Simulation summary

r²SCAN+rVV10 gives BaIn₂As₂ (P2/m, No. 10) a root-mean-square displacement of Ba along one axis at 0 K of 0.041 Å, a root-mean-square displacement of In along one axis at 0 K of 0.041 Å and a root-mean-square displacement of As along one axis at 0 K of 0.043 Å. r²SCAN+U gives Rb2NaCoF6 (Immm) a root-mean-square displacement of Rb along one axis at 0 K of 0.049 Å, a root-mean-square displacement of Na along one axis at 0 K of 0.061 Å, a root-mean-square displacement of Co along one axis at 0 K of 0.040 Å and a root-mean-square displacement of F along one axis at 0 K of 0.069 Å. r2SCAN gives Ta₂V₃Si (P6₃/mmc, No. 194) a root-mean-square displacement of Ta along one axis at 0 K of 0.029 Å, a root-mean-square displacement of V along one axis at 0 K of 0.040 Å and a root-mean-square displacement of Si along one axis at 0 K of 0.048 Å. r²SCAN+U gives maricite-type AgMnVO₄ a root-mean-square displacement of Ag along one axis at 0 K of 0.047 Å, a root-mean-square displacement of Mn along one axis at 0 K of 0.050 Å, a root-mean-square displacement of V along one axis at 0 K of 0.039 Å and a root-mean-square displacement of O along one axis at 0 K of 0.062 Å. r2SCAN predicts that distrontium cerate (Pbam, No. 55) has a root-mean-square displacement of Sr along one axis at 0 K of 0.039 Å, a root-mean-square displacement of Ce along one axis at 0 K of 0.031 Å and a root-mean-square displacement of O along one axis at 0 K of 0.060 Å. r2SCAN gives KNaSi₂O₅ (P2₁/c, No. 14) a root-mean-square displacement of K along one axis at 0 K of 0.064 Å, a root-mean-square displacement of Na along one axis at 0 K of 0.064 Å, a root-mean-square displacement of Si along one axis at 0 K of 0.043 Å and a root-mean-square displacement of O along one axis at 0 K of 0.061 Å. r²SCAN+rVV10 gives CrPSeS₃ (C2/m, No. 12) a root-mean-square displacement of Cr along one axis at 0 K of 0.044 Å, a root-mean-square displacement of P along one axis at 0 K of 0.047 Å, a root-mean-square displacement of Se along one axis at 0 K of 0.042 Å and a root-mean-square displacement of S along one axis at 0 K of 0.055 Å. r2SCAN gives CaMgSn (Pnma, No. 62) a root-mean-square displacement of Ca along one axis at 0 K of 0.056 Å, a root-mean-square displacement of Mg along one axis at 0 K of 0.061 Å and a root-mean-square displacement of Sn along one axis at 0 K of 0.040 Å. r²SCAN+U gives InWO4 (P21/c) a root-mean-square displacement of In along one axis at 0 K of 0.033 Å, a root-mean-square displacement of W along one axis at 0 K of 0.026 Å and a root-mean-square displacement of O along one axis at 0 K of 0.055 Å. r2SCAN gives ordered Sr₀.₅Ca₀.₅F₂ (P4/mmm, No. 123) a root-mean-square displacement of Sr along one axis at 0 K of 0.039 Å, a root-mean-square displacement of Ca along one axis at 0 K of 0.048 Å and a root-mean-square displacement of F along one axis at 0 K of 0.062 Å. r²SCAN+U predicts that Ni₂InSbO₆ (R3, No. 146) has a root-mean-square displacement of Ni along one axis at 0 K of 0.038 Å, a root-mean-square displacement of In along one axis at 0 K of 0.032 Å, a root-mean-square displacement of Sb along one axis at 0 K of 0.028 Å and a root-mean-square displacement of O along one axis at 0 K of 0.052 Å. r2SCAN predicts that holmium pentaphosphide (P2₁/m, No. 11) has a root-mean-square displacement of Ho along one axis at 0 K of 0.034 Å and a root-mean-square displacement of P along one axis at 0 K of 0.049 Å. r²SCAN+rVV10 gives potassium lanthanum sulfide (R-3m, No. 166) a root-mean-square displacement of K along one axis at 0 K of 0.061 Å, a root-mean-square displacement of La along one axis at 0 K of 0.037 Å and a root-mean-square displacement of S along one axis at 0 K of 0.055 Å. r2SCAN gives CaGd2O4 (Fd-3m) a root-mean-square displacement of Ca along one axis at 0 K of 0.047 Å, a root-mean-square displacement of Gd along one axis at 0 K of 0.032 Å and a root-mean-square displacement of O along one axis at 0 K of 0.057 Å. r2SCAN gives LaRh(BO₃)₂ (R-3, No. 148) a root-mean-square displacement of La along one axis at 0 K of 0.036 Å, a root-mean-square displacement of Rh along one axis at 0 K of 0.031 Å, a root-mean-square displacement of B along one axis at 0 K of 0.052 Å and a root-mean-square displacement of O along one axis at 0 K of 0.058 Å. r2SCAN predicts that chondrodite (Mg₅Si₂O₈F₂) has a root-mean-square displacement of Mg along one axis at 0 K of 0.050 Å, a root-mean-square displacement of Si along one axis at 0 K of 0.040 Å, a root-mean-square displacement of O along one axis at 0 K of 0.052 Å and a root-mean-square displacement of F along one axis at 0 K of 0.059 Å. r²SCAN+rVV10 predicts that Cs2ZrSe3 (Cmcm) has a root-mean-square displacement of Cs along one axis at 0 K of 0.053 Å, a root-mean-square displacement of Zr along one axis at 0 K of 0.040 Å and a root-mean-square displacement of Se along one axis at 0 K of 0.053 Å. r²SCAN+U gives Li₄FeSbO₆ (C2, No. 5) a root-mean-square displacement of Li along one axis at 0 K of 0.093 Å, a root-mean-square displacement of Fe along one axis at 0 K of 0.039 Å, a root-mean-square displacement of Sb along one axis at 0 K of 0.030 Å and a root-mean-square displacement of O along one axis at 0 K of 0.054 Å. r2SCAN predicts that Ag₂AuAlF₆ (C2/m, No. 12) has a root-mean-square displacement of Ag along one axis at 0 K of 0.046 Å, a root-mean-square displacement of Au along one axis at 0 K of 0.037 Å, a root-mean-square displacement of Al along one axis at 0 K of 0.047 Å and a root-mean-square displacement of F along one axis at 0 K of 0.067 Å. r²SCAN+rVV10 gives plumboselite (Pb₃O₂(SeO₃)) a root-mean-square displacement of Pb along one axis at 0 K of 0.036 Å, a root-mean-square displacement of Se along one axis at 0 K of 0.041 Å and a root-mean-square displacement of O along one axis at 0 K of 0.066 Å. r2SCAN predicts that Cu₂Ga₂TeS₃ (C2, No. 5) has a root-mean-square displacement of Cu along one axis at 0 K of 0.052 Å, a root-mean-square displacement of Ga along one axis at 0 K of 0.043 Å, a root-mean-square displacement of Te along one axis at 0 K of 0.037 Å and a root-mean-square displacement of S along one axis at 0 K of 0.049 Å. r²SCAN+rVV10 predicts that AgInGeTe₄ (I-4, No. 82) has a root-mean-square displacement of Ag along one axis at 0 K of 0.051 Å, a root-mean-square displacement of In along one axis at 0 K of 0.044 Å, a root-mean-square displacement of Ge along one axis at 0 K of 0.044 Å and a root-mean-square displacement of Te along one axis at 0 K of 0.042 Å. r2SCAN gives AlNbO4 (Pbcn) a root-mean-square displacement of Al along one axis at 0 K of 0.043 Å, a root-mean-square displacement of Nb along one axis at 0 K of 0.032 Å and a root-mean-square displacement of O along one axis at 0 K of 0.051 Å. r²SCAN+rVV10 predicts that Ba₂SnTe₃ (P-3m1, No. 164) has a root-mean-square displacement of Ba along one axis at 0 K of 0.042 Å, a root-mean-square displacement of Sn along one axis at 0 K of 0.057 Å and a root-mean-square displacement of Te along one axis at 0 K of 0.043 Å.